Relaxed structures from a DFT study of these cases, among others:
- the reaction 1/2 Cl2(g) → Cl(surface) on initially bare Au(111), after adsorbing 1.1 Cl per nm²
- the reaction Cl(g) → Cl(surface) on initially bare Au(111), after adsorbing 1.1 Cl per nm²
- the reaction HCl(g) → Cl(surface) + 1/2 H2(g) on initially bare Au(111), after adsorbing 1.1 Cl per nm²
- the removal of one surface atom as Au(g) on initially bare Au(111), after adsorbing 1.1 Cl per nm²
- the removal of one surface atom as AuCl(g) on initially bare Au(111), after adsorbing 1.1 Cl per nm²
- the removal of one surface atom as Au(g) on bare Au(111)
- the reaction 1/2 Cl2(g) → Cl(surface) on initially bare Au(111), after adsorbing 3.4 Cl per nm²
- the reaction Cl(g) → Cl(surface) on initially bare Au(111), after adsorbing 3.4 Cl per nm²

They can include metastable forms and reference structures, such as a clean host or a free molecule. Learned potentials proposed many of the starting structures, and made any amorphous part.

The starting surface (Au60), relaxed in r2SCAN+rVV10 with the first 24 atoms held:
60
Lattice="10.0437 0 0 -5.0219 8.6981 0 0 0 29" pbc="T T F"
Au 3.348 0 2
Au 8.37 0 2
Au 0.837 1.45 2
Au 5.859 1.45 2
Au -1.674 2.899 2
Au 3.348 2.899 2
Au 0.837 4.349 2
Au 5.859 4.349 2
Au -1.674 5.799 2
Au 3.348 5.799 2
Au -4.185 7.248 2
Au 0.837 7.248 2
Au 1.674 0 4.367
Au 6.696 0 4.367
Au -0.837 1.45 4.367
Au 4.185 1.45 4.367
Au 1.674 2.899 4.367
Au 6.696 2.899 4.367
Au -0.837 4.349 4.367
Au 4.185 4.349 4.367
Au -3.348 5.799 4.367
Au 1.674 5.799 4.367
Au -0.837 7.248 4.367
Au 4.185 7.248 4.367
Au 2.505 1.443 6.725
Au 7.527 1.443 6.725
Au -0.007 2.891 6.724
Au 5.017 2.893 6.724
Au 2.505 4.341 6.725
Au 7.527 4.343 6.725
Au -0.005 5.792 6.723
Au 5.016 5.791 6.725
Au -2.516 7.241 6.725
Au 2.506 7.242 6.725
Au -0.006 8.692 6.725
Au 5.017 8.69 6.725
Au 0.828 1.436 9.081
Au 5.848 1.436 9.08
Au 3.339 2.888 9.082
Au 8.362 2.886 9.081
Au 0.828 4.336 9.08
Au 5.851 4.335 9.082
Au -1.683 5.787 9.081
Au 3.339 5.787 9.081
Au 0.827 7.235 9.079
Au 5.849 7.235 9.081
Au -1.684 8.686 9.081
Au 3.338 8.686 9.08
Au 4.178 1.442 11.475
Au 9.201 1.439 11.475
Au 1.666 2.89 11.475
Au 6.69 2.888 11.475
Au -0.844 4.34 11.474
Au 4.178 4.341 11.474
Au 1.667 5.79 11.475
Au 6.689 5.789 11.475
Au -0.843 7.24 11.475
Au 4.179 7.24 11.475
Au -3.354 8.689 11.476
Au 1.667 8.688 11.475

The surface at one coverage (Au60Cl), relaxed in r2SCAN+rVV10 with the first 24 atoms held:
61
Lattice="10.0437 0 0 -5.0219 8.6981 0 0 0 29" pbc="T T F"
Au 3.348 0 2
Au 8.37 0 2
Au 0.837 1.45 2
Au 5.859 1.45 2
Au -1.674 2.899 2
Au 3.348 2.899 2
Au 0.837 4.349 2
Au 5.859 4.349 2
Au -1.674 5.799 2
Au 3.348 5.799 2
Au -4.185 7.248 2
Au 0.837 7.248 2
Au 1.674 0 4.367
Au 6.696 0 4.367
Au -0.837 1.45 4.367
Au 4.185 1.45 4.367
Au 1.674 2.899 4.367
Au 6.696 2.899 4.367
Au -0.837 4.349 4.367
Au 4.185 4.349 4.367
Au -3.348 5.799 4.367
Au 1.674 5.799 4.367
Au -0.837 7.248 4.367
Au 4.185 7.248 4.367
Au 2.494 1.442 6.722
Au 7.531 1.431 6.722
Au 0 2.882 6.722
Au 5.016 2.891 6.718
Au 7.536 4.326 6.733
Au 2.514 4.355 6.736
Au -0.005 5.79 6.718
Au 5.02 5.8 6.723
Au -2.528 7.239 6.722
Au 2.511 7.248 6.723
Au -0.023 8.69 6.733
Au 5.016 8.689 6.733
Au 0.819 1.421 9.117
Au 5.855 1.438 9.063
Au 3.336 2.874 9.064
Au 8.359 2.88 9.096
Au 0.818 4.327 9.065
Au 5.838 4.337 9.062
Au -1.685 5.791 9.063
Au 3.339 5.786 9.1
Au 0.834 7.226 9.062
Au 5.84 7.246 9.118
Au -1.688 8.681 9.096
Au 3.352 8.682 9.119
Au 1.676 2.907 11.444
Au 6.699 5.756 11.436
Au 1.632 8.681 11.436
Au 4.218 1.456 11.493
Au 9.111 1.584 11.465
Au 6.642 2.909 11.491
Au 4.171 4.281 11.494
Au -0.852 4.383 11.493
Au 1.619 5.754 11.495
Au 4.085 7.08 11.472
Au -0.805 7.208 11.491
Au -3.187 8.684 11.465
Cl 5.005 8.671 13.343

The surface at one coverage (Au60Cl3), relaxed in r2SCAN+rVV10 with the first 24 atoms held:
63
Lattice="10.0437 0 0 -5.0219 8.6981 0 0 0 29" pbc="T T F"
Au 3.348 0 2
Au 8.37 0 2
Au 0.837 1.45 2
Au 5.859 1.45 2
Au -1.674 2.899 2
Au 3.348 2.899 2
Au 0.837 4.349 2
Au 5.859 4.349 2
Au -1.674 5.799 2
Au 3.348 5.799 2
Au -4.185 7.248 2
Au 0.837 7.248 2
Au 1.674 0 4.367
Au 6.696 0 4.367
Au -0.837 1.45 4.367
Au 4.185 1.45 4.367
Au 1.674 2.899 4.367
Au 6.696 2.899 4.367
Au -0.837 4.349 4.367
Au 4.185 4.349 4.367
Au -3.348 5.799 4.367
Au 1.674 5.799 4.367
Au -0.837 7.248 4.367
Au 4.185 7.248 4.367
Au 2.523 1.436 6.75
Au 0.002 2.886 6.712
Au 5.01 2.895 6.714
Au 2.505 4.336 6.718
Au 7.52 4.344 6.712
Au -0.016 5.77 6.746
Au 5.005 5.802 6.749
Au -2.519 7.237 6.718
Au 2.498 7.228 6.714
Au -0.012 8.677 6.714
Au 5.024 8.686 6.714
Au 7.525 1.435 6.752
Au 0.827 1.425 9.066
Au 5.821 1.424 9.061
Au 3.335 2.875 9.111
Au 8.366 2.893 9.059
Au 0.825 4.321 9.105
Au 5.842 4.328 9.065
Au -1.692 5.774 9.105
Au 3.33 5.772 9.112
Au 0.819 7.218 9.064
Au 5.844 7.224 9.111
Au -1.688 8.67 9.113
Au 3.345 8.653 9.062
Au 9.165 1.426 11.444
Au 1.577 2.943 11.431
Au 6.696 2.852 11.443
Au 4.147 4.215 11.432
Au -3.262 5.735 11.43
Au 1.756 5.803 11.429
Au -0.874 7.322 11.43
Au -3.445 8.597 11.432
Au 1.672 8.695 11.441
Au 4.315 1.422 11.496
Au -0.92 4.205 11.486
Au 4.095 7.348 11.496
Cl 2.427 1.413 13.395
Cl 5.031 5.712 13.395
Cl 0.033 5.855 13.403

The surface at one coverage (Au60Cl4), relaxed in r2SCAN+rVV10 with the first 24 atoms held:
64
Lattice="10.0437 0 0 -5.0219 8.6981 0 0 0 29" pbc="T T F"
Au 3.348 0 2
Au 8.37 0 2
Au 0.837 1.45 2
Au 5.859 1.45 2
Au -1.674 2.899 2
Au 3.348 2.899 2
Au 0.837 4.349 2
Au 5.859 4.349 2
Au -1.674 5.799 2
Au 3.348 5.799 2
Au -4.185 7.248 2
Au 0.837 7.248 2
Au 1.674 0 4.367
Au 6.696 0 4.367
Au -0.837 1.45 4.367
Au 4.185 1.45 4.367
Au 1.674 2.899 4.367
Au 6.696 2.899 4.367
Au -0.837 4.349 4.367
Au 4.185 4.349 4.367
Au -3.348 5.799 4.367
Au 1.674 5.799 4.367
Au -0.837 7.248 4.367
Au 4.185 7.248 4.367
Au 2.504 1.442 6.711
Au 7.526 1.442 6.711
Au -0.005 2.891 6.711
Au 5.016 2.891 6.711
Au -0.007 5.791 6.711
Au 5.015 5.791 6.711
Au -2.516 7.24 6.711
Au 2.506 7.239 6.711
Au 2.505 4.34 6.757
Au 7.526 4.341 6.757
Au -0.006 8.69 6.757
Au 5.016 8.69 6.757
Au 0.828 1.44 9.086
Au 5.85 1.44 9.086
Au 3.34 2.877 9.087
Au 8.361 2.877 9.086
Au 0.817 4.333 9.086
Au 5.839 4.333 9.087
Au -1.683 5.789 9.087
Au 3.339 5.789 9.087
Au 0.829 7.226 9.086
Au 5.851 7.226 9.086
Au -1.694 8.682 9.086
Au 3.328 8.682 9.086
Au 4.121 1.519 11.437
Au 9.142 1.518 11.436
Au 1.61 2.794 11.437
Au 6.632 2.794 11.437
Au -0.75 4.33 11.437
Au 4.272 4.331 11.437
Au 1.609 5.868 11.437
Au 6.631 5.868 11.437
Au -0.901 7.143 11.437
Au 4.121 7.144 11.437
Au -3.261 8.68 11.436
Au 1.761 8.68 11.436
Cl 2.499 4.332 13.401
Cl 7.518 4.333 13.401
Cl -0.017 8.681 13.402
Cl 5.008 8.679 13.402

The surface at one coverage (Au60Cl6), relaxed in r2SCAN+rVV10 with the first 24 atoms held:
66
Lattice="10.0437 0 0 -5.0219 8.6981 0 0 0 29" pbc="T T F"
Au 3.348 0 2
Au 8.37 0 2
Au 0.837 1.45 2
Au 5.859 1.45 2
Au -1.674 2.899 2
Au 3.348 2.899 2
Au 0.837 4.349 2
Au 5.859 4.349 2
Au -1.674 5.799 2
Au 3.348 5.799 2
Au -4.185 7.248 2
Au 0.837 7.248 2
Au 1.674 0 4.367
Au 6.696 0 4.367
Au -0.837 1.45 4.367
Au 4.185 1.45 4.367
Au 1.674 2.899 4.367
Au 6.696 2.899 4.367
Au -0.837 4.349 4.367
Au 4.185 4.349 4.367
Au -3.348 5.799 4.367
Au 1.674 5.799 4.367
Au -0.837 7.248 4.367
Au 4.185 7.248 4.367
Au 2.505 1.435 6.713
Au 7.526 1.432 6.711
Au -0.016 2.896 6.736
Au 5.011 2.89 6.717
Au 2.495 4.338 6.705
Au 7.529 4.352 6.725
Au -0.008 5.779 6.742
Au 5.012 5.798 6.728
Au -2.513 7.226 6.722
Au 2.509 7.238 6.749
Au -0.01 8.678 6.723
Au 5.001 8.687 6.731
Au 3.341 0.007 9.096
Au 8.323 0.004 9.13
Au 0.809 1.436 9.063
Au 5.784 1.405 9.088
Au 3.343 2.835 9.103
Au 8.329 2.876 9.076
Au 0.828 4.314 9.114
Au 5.834 4.335 9.061
Au 3.324 5.748 9.075
Au -1.683 5.773 9.134
Au 0.822 7.223 9.093
Au 5.853 7.24 9.073
Au 6.709 2.835 11.315
Au 1.637 2.936 11.389
Au 4.09 4.369 11.384
Au 6.612 5.748 11.444
Au -0.947 7.181 11.398
Au 4.115 7.241 11.42
Au -3.421 8.6 11.362
Au 9.175 1.369 11.469
Au -0.896 4.378 11.479
Au 1.613 5.791 11.451
Au 1.689 8.689 11.454
Cl 2.073 1.385 13.25
Cl 5.141 2.97 13.182
Cl 0.073 8.322 13.288
Cl -1.085 2.956 13.502
Au 4.202 6.004 13.912
Cl 1.97 5.507 14.01
Cl -3.579 6.376 13.981

The surface at one coverage (Au60Cl9), relaxed in r2SCAN+rVV10 with the first 24 atoms held:
69
Lattice="10.0437 0 0 -5.0219 8.6981 0 0 0 29" pbc="T T F"
Au 3.348 0 2
Au 8.37 0 2
Au 0.837 1.45 2
Au 5.859 1.45 2
Au -1.674 2.899 2
Au 3.348 2.899 2
Au 0.837 4.349 2
Au 5.859 4.349 2
Au -1.674 5.799 2
Au 3.348 5.799 2
Au -4.185 7.248 2
Au 0.837 7.248 2
Au 1.674 0 4.367
Au 6.696 0 4.367
Au -0.837 1.45 4.367
Au 4.185 1.45 4.367
Au 1.674 2.899 4.367
Au 6.696 2.899 4.367
Au -0.837 4.349 4.367
Au 4.185 4.349 4.367
Au -3.348 5.799 4.367
Au 1.674 5.799 4.367
Au -0.837 7.248 4.367
Au 4.185 7.248 4.367
Au 2.511 1.435 6.718
Au 7.518 1.438 6.723
Au -0.018 2.882 6.708
Au 5.007 2.885 6.733
Au 2.508 4.336 6.733
Au 7.518 4.34 6.731
Au -0.01 5.796 6.719
Au 5.024 5.771 6.725
Au -2.504 7.238 6.727
Au 2.495 7.233 6.704
Au 5.019 8.679 6.716
Au -0.008 8.692 6.758
Au 0.805 4.319 9.047
Au 8.377 0.012 9.069
Au 0.781 1.431 9.079
Au 5.846 1.442 9.111
Au 8.358 2.838 9.111
Au 3.313 2.881 9.108
Au 5.836 4.295 9.13
Au -1.683 5.769 9.098
Au 3.352 5.798 9.071
Au 0.834 7.222 9.099
Au 5.865 7.218 9.061
Au -1.69 8.686 9.115
Au 4.118 7.247 11.338
Au 1.728 0.025 11.382
Au 1.697 2.837 11.373
Au -0.909 4.379 11.373
Au 1.613 5.765 11.39
Au -3.379 5.874 11.403
Au 1.646 8.593 11.374
Au 4.196 1.435 11.455
Au 6.669 2.91 11.454
Au 4.203 4.326 11.461
Au -0.853 7.243 11.472
Cl 7.281 1.244 13.249
Cl 0.106 3.153 13.207
Cl -4.786 8.304 13.265
Cl 2.957 5.286 13.442
Cl 6.623 4.733 13.53
Cl 3.804 1.77 13.914
Cl -0.476 7.143 13.949
Au -1.957 8.57 15.085
Cl 1.654 1.231 16.212
Cl -2.644 6.809 16.319

The surface at one coverage (Au60Cl12), relaxed in r2SCAN+rVV10 with the first 24 atoms held:
72
Lattice="10.0437 0 0 -5.0219 8.6981 0 0 0 29" pbc="T T F"
Au 3.348 0 2
Au 8.37 0 2
Au 0.837 1.45 2
Au 5.859 1.45 2
Au -1.674 2.899 2
Au 3.348 2.899 2
Au 0.837 4.349 2
Au 5.859 4.349 2
Au -1.674 5.799 2
Au 3.348 5.799 2
Au -4.185 7.248 2
Au 0.837 7.248 2
Au 1.674 0 4.367
Au 6.696 0 4.367
Au -0.837 1.45 4.367
Au 4.185 1.45 4.367
Au 1.674 2.899 4.367
Au 6.696 2.899 4.367
Au -0.837 4.349 4.367
Au 4.185 4.349 4.367
Au -3.348 5.799 4.367
Au 1.674 5.799 4.367
Au -0.837 7.248 4.367
Au 4.185 7.248 4.367
Au 2.52 1.439 6.74
Au 7.513 1.43 6.728
Au -0.006 2.89 6.731
Au 5.002 2.881 6.724
Au 2.494 4.332 6.702
Au 7.525 4.343 6.694
Au -0.016 5.802 6.746
Au 5.008 5.792 6.727
Au -2.504 7.245 6.724
Au 2.484 7.233 6.73
Au 5.014 8.693 6.701
Au -0.021 8.676 6.758
Au 5.839 4.311 9.043
Au 0.791 1.433 9.092
Au 5.812 1.404 9.105
Au 8.358 2.832 9.077
Au 3.311 2.912 9.101
Au 0.806 4.357 9.065
Au -1.724 5.785 9.089
Au 3.334 5.819 9.076
Au 5.814 7.249 9.054
Au 3.33 8.697 9.055
Au 0.806 7.259 9.167
Au -1.728 8.681 9.156
Au 6.612 2.947 11.325
Au -0.97 4.363 11.345
Au -3.375 5.848 11.344
Au 1.558 0.011 11.445
Au 1.703 2.877 11.375
Au 4.091 4.369 11.376
Au 1.609 5.777 11.391
Au 4.073 1.385 11.487
Au -0.962 7.228 11.533
Cl 3.903 8.24 11.57
Au 1.399 8.629 11.6
Cl -0.084 2.89 13.044
Cl 5.342 5.327 13.295
Cl 6.83 1.666 13.366
Cl 3.588 2.352 13.823
Cl 2.115 5.702 13.795
Cl -3.759 8.534 13.921
Cl -1.117 6.423 13.956
Au 0.835 7.26 14.972
Au 1.906 1.626 15.287
Cl 2.75 8.087 15.849
Cl -0.388 8.675 16.246
Cl 2.46 3.363 16.631
Cl 0.331 0.98 16.775

The surface at one coverage (Au60Cl18), relaxed in r2SCAN+rVV10 with the first 24 atoms held:
78
Lattice="10.0437 0 0 -5.0219 8.6981 0 0 0 29" pbc="T T F"
Au 3.348 0 2
Au 8.37 0 2
Au 0.837 1.45 2
Au 5.859 1.45 2
Au -1.674 2.899 2
Au 3.348 2.899 2
Au 0.837 4.349 2
Au 5.859 4.349 2
Au -1.674 5.799 2
Au 3.348 5.799 2
Au -4.185 7.248 2
Au 0.837 7.248 2
Au 1.674 0 4.367
Au 6.696 0 4.367
Au -0.837 1.45 4.367
Au 4.185 1.45 4.367
Au 1.674 2.899 4.367
Au 6.696 2.899 4.367
Au -0.837 4.349 4.367
Au 4.185 4.349 4.367
Au -3.348 5.799 4.367
Au 1.674 5.799 4.367
Au -0.837 7.248 4.367
Au 4.185 7.248 4.367
Au 2.511 1.425 6.721
Au 7.535 1.455 6.74
Au -0.02 2.875 6.727
Au 5.03 2.911 6.716
Au 2.499 4.339 6.696
Au -0.006 5.767 6.746
Au 5.065 5.791 6.718
Au -2.5 7.221 6.725
Au 2.51 7.25 6.7
Au -4.996 8.691 6.74
Au -0.012 8.686 6.717
Au -2.489 4.34 6.758
Au 5.877 1.419 9.041
Au 3.398 2.877 9.038
Au 3.36 5.794 8.986
Au 3.347 0.002 9.09
Au 8.352 0.006 9.065
Au 0.857 1.457 9.095
Au 0.911 4.325 9.102
Au 5.926 4.312 9.127
Au -1.587 5.806 9.147
Au -4.143 7.207 9.112
Au 0.896 7.245 9.075
Au -1.649 2.915 9.169
Au 4.214 7.291 11.327
Au -0.712 1.389 11.432
Au 1.844 2.76 11.382
Cl 4.226 4.723 11.437
Cl 5.213 1.325 11.519
Au -0.572 4.292 11.539
Au -3.033 5.821 11.493
Au -0.78 7.461 11.46
Au -3.242 8.655 11.462
Au 7.054 3.043 11.635
Cl 1.286 6.05 11.809
Cl 3.053 8.596 13.041
Cl 2.965 3.228 13.619
Cl 6.147 5.96 13.875
Cl 1.018 0.661 13.962
Cl -0.836 7.804 14.003
Cl -0.497 4.277 14.131
Cl 6.479 2.659 14.159
Au 2.393 1.878 15.377
Au -0.042 6.161 15.474
Au 6.608 4.439 15.594
Cl 3.629 6.277 16.289
Cl 8.693 0.768 16.617
Cl 3.852 2.963 16.735
Au 5.205 7.823 16.75
Cl 0.313 7.877 16.911
Cl 0.665 4.658 17.019
Cl -3.152 6.183 17.108
Cl 1.841 0.698 17.313
Cl 7.076 3.055 17.334
